Calculated properties

gaseous Mo(cod)(CO)2, name: dicarbonyl(1,5-cyclooctadiene)molybdenum by G0W0@ωB97X-D3(BJ)//ωB97X-D3(BJ) (remark: not checked against measurements) → binding energy of occupied level 7 (counted from the highest, with levels of like energy grouped) 11.8 eV, binding energy of occupied level 8 (counted from the highest, with levels of like energy grouped) 12.2 eV, binding energy of occupied level 9 (counted from the highest, with levels of like energy grouped) 12.7 eV, binding energy of occupied level 10 (counted from the highest, with levels of like energy grouped) 12.9 eV, binding energy of occupied level 11 (counted from the highest, with levels of like energy grouped) 13.4 eV, binding energy of occupied level 12 (counted from the highest, with levels of like energy grouped) 14.0 eV
gaseous MoSF4, name: tetrafluorosulfidomolybdenum by G0W0@ωB97X-D3(BJ)//ωB97X-D3(BJ) (remark: not checked against measurements) → binding energy of occupied level 7 (counted from the highest, with levels of like energy grouped) 16.9 eV, binding energy of occupied level 8 (counted from the highest, with levels of like energy grouped) 17.3 eV, binding energy of occupied level 9 (counted from the highest, with levels of like energy grouped) 17.5 eV, binding energy of occupied level 10 (counted from the highest, with levels of like energy grouped) 18.1 eV, binding energy of occupied level 11 (counted from the highest, with levels of like energy grouped) 22.5 eV, binding energy of occupied level 12 (counted from the highest, with levels of like energy grouped) 36.0 eV
gaseous AsH2(NMe2), name: (dimethylamino)arsine by G0W0@ωB97X-D3(BJ)//ωB97X-D3(BJ) → binding energy of occupied level 7 (counted from the highest, with levels of like energy grouped) 15.4 eV, binding energy of occupied level 8 (counted from the highest, with levels of like energy grouped) 15.8 eV, binding energy of occupied level 9 (counted from the highest, with levels of like energy grouped) 19.2 eV
gaseous PH2(SH), name: (sulfanyl)phosphine by G0W0@ωB97X-D3(BJ)//ωB97X-D3(BJ) (remark: not checked against measurements) → binding energy of occupied level 7 (counted from the highest, with levels of like energy grouped) 23.6 eV